α-cristobalite SiO2(101) surface with 4.9 single silanol groups per nm², loss peak (mostly the O-H stretch of weakly hydrogen-bonded OH bonded to Si) in the infrared difference spectrum (after less before, reacting groups only, field normal to the surface, 20 cm-1 line width) of the step O-Ru(C5H5)(CO)2* + H2O → O-Ru(OH)(CO)2* + CpH (earlier: RuCpEt(CO)2 binds at O-H and loses Et as C2H6), in-plane cell area of 1.6 nm² by r2SCAN+rVV10 (remark: not checked against measurements; the product may have lower forms) → infrared intensity lost (per cell, as that of one line of the same height) 47 km/mol
bare Ru(0001) surface, loss peak (mostly the rock of CH3 bonded to N) in the infrared difference spectrum (after less before, reacting groups only, field normal to the surface, 20 cm-1 line width) of the step NMe2* → MeN=CH2* + H* (earlier: NMe2 is adsorbed alone), in-plane cell area of 1.0 nm² by r2SCAN+rVV10 (remark: not checked against measurements; the product may have lower forms) → infrared intensity lost (per cell, as that of one line of the same height) 3.5 km/mol
amorphous InGaZnO4 with 6.9 OH per nm², loss peak (mostly the O-H stretch of hydrogen-bonded OH bonded to Ga and In) in the infrared difference spectrum (after less before, reacting groups only, field normal to the surface, 20 cm-1 line width) of the step O-H* + O-AlMe2* → (O)2AlMe* + CH4 (earlier: AlMe3 monomer binds at O-H and loses Me as CH4), 1.2 nm² cell by r2SCAN+rVV10 (remark: not checked against measurements; one small patch, and a learned potential made the glass; noisy force constants; the product may have lower forms) → infrared intensity lost (per cell, as that of one line of the same height) 9.6 km/mol
otherwise clean Si(001)-2×1, loss peak (mostly the Si-H stretch of SiH bonded to Ge and two Si) in the infrared difference spectrum (after less before, reacting groups only, field normal to the surface, 20 cm-1 line width) of the step H* + Cl* → HCl(g) (at the two atoms of one dimer (Si-H and Ge-Cl)), 2.4 nm² cell by r2SCAN+rVV10 (remark: not checked against measurements; the product may have lower forms) → infrared intensity lost (per cell, as that of one line of the same height) 10 km/mol
(10-10) surface of AlN with one NH2 group bonded to each outermost aluminum and one hydrogen atom to each outermost nitrogen, loss peak (mostly the antisymmetric N-H stretch of weakly hydrogen-bonded NH2 bonded to Hf) in the infrared difference spectrum (after less before, reacting groups only, field normal to the surface, 20 cm-1 line width) of the step N-H* + N-Hf(NH2)3* → (N)2Hf(NH2)2* + NH3 (earlier: HfCl4 binds at N-H and loses Cl as HCl, then NH3 replaces the grafted group's Cl with NH2, releasing HCl (three times)), in-plane cell area of 0.9 nm² by r2SCAN+rVV10 (remark: not checked against measurements; the product may have lower forms) → infrared intensity lost (per cell, as that of one line of the same height) 3.4 km/mol
β-Si3N4(0001) surface terminated with 6.0 OH and 6.0 NH per nm², loss peak (mostly the bend of NH bonded to two Si) in the infrared difference spectrum (after less before, reacting groups only, field normal to the surface, 20 cm-1 line width) of the step O-H* + HfCl4 → O-HfCl3* + HCl, in-plane cell area of 1.5 nm² by r2SCAN+rVV10 (remark: not checked against measurements; the product may have lower forms) → infrared intensity lost (per cell, as that of one line of the same height) 23 km/mol